DFT results

## stepped Rh(211) with one Rh atom at a depth of 2.2 Å replaced by Ni
rev-vdW-DF2 results
height of Ni above the clean surface's top atoms: -2.29 Å
displacement of Ni from the lattice site: 0.05 Å
distance from Ni to the nearest Rh: 2.59 Å
Bader charge of Ni: 0.20 e
largest displacement of a host atom: 0.07 Å

## amorphous In-Ga-Zn oxide (In:Ga:Zn = 3:1:2), 13 O atoms (those within 4 Å of the defect) at an O vacancy holding one H (charge +1; as H on metal; the missing O was bonded to 2 In, 1 Ga and 1 Zn; nearest metals In at 2.0 Å, In at 2.2 Å, Ga at 2.3 Å, Zn at 2.9 Å and Ga at 3.3 Å)
DFT-r2SCAN results
remark: not checked against measurements; a learned potential made the glass; without the cell's charged background, about 0.2 eV higher per unit of positive charge
mean initial-state O 1s binding-energy shift (relative to the same atoms without the defect): -0.20 eV

## In3Lu5 (space group P6_3/mcm, no. 193), after r2SCAN structural relaxation
DFT-HSE06 results
remark: a lower, magnetic state may exist
ballistic conductance per area (across the (0001) plane): 0.307 ×10¹⁵ S/m²
ballistic conductance per area (across the (10-10) plane): 0.262 ×10¹⁵ S/m²
ballistic conductance per area (across the (11-20) plane): 0.270 ×10¹⁵ S/m²
ballistic conductance per area (across the (10-11) plane): 0.304 ×10¹⁵ S/m²

## IGZO (space group P2/m, no. 10), osmium-on-gallium substitution, Ga and Zn ordered in rows, charge +3, spin 1, about Cs symmetry, nucleus: Os with 5 O at 1.76 to 2.06 Å, part of the defect and with the most spin
DFT-HSE06 results
remark: transition-metal guests' couplings missed their lab check; the orbital term is left out, and may be large; the isotropic part lacks core polarization; in a test radical the isotropic part was over 25% off the all-electron value
axial ¹⁸⁹Os hyperfine coupling b (A∥ = a + 2b): 37.4 MHz